Computed values

According to r²SCAN, NaCd3O4 (Pm-3m) has a bulk elastic modulus of 125 GPa.

According to r2SCAN+U, Na4CoO3 (Cc) has a bulk elastic modulus of 52 GPa.

According to r²SCAN, Hf2AsTe2 (R-3m) has a bulk elastic modulus of 31 GPa.

According to r2SCAN+rVV10, Sb2AsSe2 (C2/m) has a bulk elastic modulus of 32 GPa.

According to r²SCAN, rock-salt cadmium sulfide has a bulk elastic modulus of 82 GPa. In experiments on CdS (P63mc), the bulk modulus is 62 GPa.

According to r²SCAN, VMnB3 (Cmcm) has a bulk elastic modulus of 264 GPa.

At the r²SCAN level, natisite-type lithium titanium silicate shows a bulk elastic modulus of 114 GPa.

According to r2SCAN+rVV10, LaAgCdAs2 (P3m1) has a bulk elastic modulus of 73 GPa.

At the r2SCAN+rVV10 level, Cu2CdSiTe2S2 (C2) shows a bulk elastic modulus of 69 GPa.

At the r2SCAN+U level, AgCoF6 (P-1) shows a bulk elastic modulus of 28 GPa.

According to r²SCAN, CdSc8S4 (I4/m) has a bulk elastic modulus of 79 GPa.

At the r²SCAN level, GeAs2Te4 (R-3m) shows a bulk elastic modulus of 27 GPa.

At the r²SCAN level, ScC (Pnma) shows a bulk elastic modulus of 162 GPa.

At the r2SCAN+U level, NaCu3O2 (Ibam) shows a bulk elastic modulus of 86 GPa.

At the r2SCAN+rVV10 level, Bi4CdSe7 (C2/m) shows a bulk elastic modulus of 41 GPa.

At the r2SCAN+rVV10 level, MgZnGe2As4 (I-4) shows a bulk elastic modulus of 66 GPa.

According to GGA-PBEsol, YScS2 (R-3m) has a bulk elastic modulus of 106 GPa.

At the r²SCAN level, FeCoB3 (Cmcm) shows a bulk elastic modulus of 237 GPa.

At the r²SCAN level, TiTaMo (C2/m) shows a bulk elastic modulus of 190 GPa.

According to r2SCAN+rVV10, Mg3ZnS4 (Pmn21) has a bulk elastic modulus of 65 GPa.

According to r²SCAN, Fe8In2Si (C2/m) has a bulk elastic modulus of 142 GPa.

At the r2SCAN+rVV10 level, K2PtSe2 (Immm) shows a bulk elastic modulus of 36 GPa.

According to r²SCAN, MgZn2P2 (P-3m1) has a bulk elastic modulus of 80 GPa.

At the r2SCAN+rVV10 level, C6O2N4F6 (P2_1/c) shows a bulk elastic modulus of 13 GPa.

According to r2SCAN+rVV10, Mg4TeSe3 (R3m) has a bulk elastic modulus of 47 GPa.

At the r²SCAN level, Ba2Mg3Si4 (C2/m) shows a bulk elastic modulus of 53 GPa.

According to GGA-PBEsol, Ti2GeN (P63/mmc) has a bulk elastic modulus of 183 GPa.

At the r2SCAN+rVV10 level, Ag5Cl7 (P-1) shows a bulk elastic modulus of 45 GPa.

According to r²SCAN, WRu7 (P-6m2) has a bulk elastic modulus of 336 GPa.

According to r2SCAN+rVV10, Tl2P2S6 (Immm) has a bulk elastic modulus of 21 GPa.

According to r2SCAN+U, Ba2PrV3O11 (P21/c) has a bulk elastic modulus of 70 GPa.

At the r²SCAN level, Na2SiS3 (Cmc2_1) shows a bulk elastic modulus of 32 GPa.